Calculated properties

Calculations on the (10-10) surface of wurtzite LiBr [P63mc] (7.2 Å film) with LDA (remark: doubtful: it includes the strain energy of another functional's geometry) yield a specific surface energy of 0.3 J/m2.

With HSE, we obtain for the ordered Zr₀.₅Ti₀.₅MoC₂(010) surface [C2/m, no. 12] (t_film = 4.6 Å) (remark: doubtful: it includes the strain energy of another functional's geometry) a specific surface energy of 3.2 J/m2.